DFT results

r²SCAN run on La2S4SrY (space group P2/m, #10) finished: d_NN(Y–S) = 2.82 Å, d_NN(La–S) = 2.91 Å, d_NN(Sr–S) = 2.91 Å
r²SCAN+U run on Br5LiRbU (space group C2/c, #15) finished: d_NN(Li–Br) = 2.53 Å, d_NN(U–Br) = 2.92 Å, d_NN(Rb–Br) = 3.42 Å
r²SCAN run on Au2Cu2Ge (space group C2/m, #12) finished: d_NN(Cu–Ge) = 2.52 Å, d_NN(Au–Ge) = 2.68 Å
r²SCAN run on Zr10Ge6C (space group P-31m) finished: d_NN(Zr–C) = 2.36 Å, d_NN(Zr–Ge) = 2.78 Å, closest Zr–Zr contact distance = 2.83 Å
r²SCAN run on Au6Ba12N (space group R-3, #148) finished: d_NN(Ba–N) = 2.81 Å, d_NN(Ba–Au) = 3.17 Å
r²SCAN run on F5Tl2Tm (space group Immm, #71) finished: d_NN(Tm–F) = 2.12 Å, d_NN(Tl–F) = 2.69 Å
r²SCAN+rVV10 run on PbInSe2 (space group Cm) finished: d_NN(In–Se) = 2.56 Å, d_NN(Pb–Se) = 2.88 Å
r²SCAN run on AlMo2NaO8 (space group C2/c, #15) finished: d_NN(Mo–O) = 1.72 Å, d_NN(Al–O) = 1.88 Å, d_NN(Na–O) = 2.37 Å
r²SCAN+rVV10 run on PtV2Te6 (space group C2/m) finished: d_NN(V–Te) = 2.65 Å, d_NN(Pt–Te) = 2.68 Å
r²SCAN run on AgAlZr2 (space group P4/mmm, #123) finished: d_NN(Zr–Al) = 2.96 Å, d_NN(Zr–Ag) = 3.03 Å
r²SCAN+rVV10 run on Br6LaNa2Tl (space group R3, #146) finished: d_NN(Na–Br) = 2.89 Å, d_NN(La–Br) = 2.95 Å, d_NN(Tl–Br) = 3.22 Å
r²SCAN+rVV10 run on C5H7N3O4 (space group P-1, #2) finished: closest C–C contact distance = 1.39 Å
r²SCAN+rVV10 run on C10H8Br2CdN2 (space group C2/c, #15) finished: d_NN(H–C) = 1.08 Å, d_NN(N–C) = 1.33 Å, d_NN(N–Cd) = 2.35 Å, d_NN(Cd–Br) = 2.70 Å
r²SCAN+rVV10 run on Ba5SrAs4 (space group Immm) finished: d_NN(Ba–As) = 3.16 Å, d_NN(Sr–As) = 3.26 Å
r²SCAN+rVV10 run on GdSe4Tl (space group P4/nbm, #125) finished: closest Se–Se contact distance = 2.39 Å, d_NN(Gd–Se) = 2.99 Å, d_NN(Tl–Se) = 3.40 Å
r²SCAN run on ordered MnGa0.25Al0.75 (space group Pmmm, #47) finished: d_NN(Mn–Al) = 2.66 Å, d_NN(Mn–Ga) = 2.66 Å